## Na₂BaGeTe₄ (I4̄2m)
a learned potential, on slabs that it relaxed and DFT didn't results
mean surface energy of the equilibrium shape, from slabs that a learned potential relaxed and DFT didn't: 0.38 J/m²
share of the equilibrium shape on its main form of face, from slabs that a learned potential relaxed and DFT didn't: 42 %
flatness of the equilibrium shape, from slabs that a learned potential relaxed and DFT didn't: 1
elongation of the equilibrium shape, from slabs that a learned potential relaxed and DFT didn't: 1.45
sphericity of the equilibrium shape, from slabs that a learned potential relaxed and DFT didn't: 0.94

## SrPtO3 (Pnma)
a learned potential, on slabs that it relaxed and DFT didn't results
mean surface energy of the equilibrium shape, from slabs that a learned potential relaxed and DFT didn't: 0.91 J/m²
share of the equilibrium shape on its main form of face, from slabs that a learned potential relaxed and DFT didn't: 59 %
flatness of the equilibrium shape, from slabs that a learned potential relaxed and DFT didn't: 1.16
elongation of the equilibrium shape, from slabs that a learned potential relaxed and DFT didn't: 2.85
sphericity of the equilibrium shape, from slabs that a learned potential relaxed and DFT didn't: 0.80

## Na₂Ba₃Bi₂Zn₂Zr₂O₇ (I4/mmm)
a learned potential, on slabs that it relaxed and DFT didn't results
mean surface energy of the equilibrium shape, from slabs that a learned potential relaxed and DFT didn't: 0.64 J/m²
share of the equilibrium shape on its main form of face, from slabs that a learned potential relaxed and DFT didn't: 46 %
flatness of the equilibrium shape, from slabs that a learned potential relaxed and DFT didn't: 1.81
elongation of the equilibrium shape, from slabs that a learned potential relaxed and DFT didn't: 1
sphericity of the equilibrium shape, from slabs that a learned potential relaxed and DFT didn't: 0.85

## NaLi₁₁Cu₅AgSn₆ (P3m1)
a learned potential, on slabs that it relaxed and DFT didn't results
mean surface energy of the equilibrium shape, from slabs that a learned potential relaxed and DFT didn't: 0.67 J/m²
share of the equilibrium shape on its main form of face, from slabs that a learned potential relaxed and DFT didn't: 49 %
flatness of the equilibrium shape, from slabs that a learned potential relaxed and DFT didn't: 1.56
elongation of the equilibrium shape, from slabs that a learned potential relaxed and DFT didn't: 1
sphericity of the equilibrium shape, from slabs that a learned potential relaxed and DFT didn't: 0.84

## Lu₂YC (lutetium yttrium carbide) (P6₃mc)
a learned potential, on slabs that it relaxed and DFT didn't results
mean surface energy of the equilibrium shape, from slabs that a learned potential relaxed and DFT didn't: 1.29 J/m²
share of the equilibrium shape on its main form of face, from slabs that a learned potential relaxed and DFT didn't: 58 %
flatness of the equilibrium shape, from slabs that a learned potential relaxed and DFT didn't: 1.19
elongation of the equilibrium shape, from slabs that a learned potential relaxed and DFT didn't: 1
sphericity of the equilibrium shape, from slabs that a learned potential relaxed and DFT didn't: 0.92

## Sr₄IrO₆ (strontium iridium oxide) (R3̄c)
a learned potential, on slabs that it relaxed and DFT didn't results
mean surface energy of the equilibrium shape, from slabs that a learned potential relaxed and DFT didn't: 1.16 J/m²
share of the equilibrium shape on its main form of face, from slabs that a learned potential relaxed and DFT didn't: 50 %
flatness of the equilibrium shape, from slabs that a learned potential relaxed and DFT didn't: 1
elongation of the equilibrium shape, from slabs that a learned potential relaxed and DFT didn't: 1.46
sphericity of the equilibrium shape, from slabs that a learned potential relaxed and DFT didn't: 0.93

## HfAsSe (P4/nmm)
a learned potential, on slabs that it relaxed and DFT didn't results
mean surface energy of the equilibrium shape, from slabs that a learned potential relaxed and DFT didn't: 0.74 J/m²
share of the equilibrium shape on its main form of face, from slabs that a learned potential relaxed and DFT didn't: 45 %
flatness of the equilibrium shape, from slabs that a learned potential relaxed and DFT didn't: 1.01
elongation of the equilibrium shape, from slabs that a learned potential relaxed and DFT didn't: 1
sphericity of the equilibrium shape, from slabs that a learned potential relaxed and DFT didn't: 0.93

## La₃Co₄Si₄I (I4̄m2)
a learned potential, on slabs that it relaxed and DFT didn't results
mean surface energy of the equilibrium shape, from slabs that a learned potential relaxed and DFT didn't: 0.70 J/m²
share of the equilibrium shape on its main form of face, from slabs that a learned potential relaxed and DFT didn't: 66 %
flatness of the equilibrium shape, from slabs that a learned potential relaxed and DFT didn't: 4.22
elongation of the equilibrium shape, from slabs that a learned potential relaxed and DFT didn't: 1
sphericity of the equilibrium shape, from slabs that a learned potential relaxed and DFT didn't: 0.67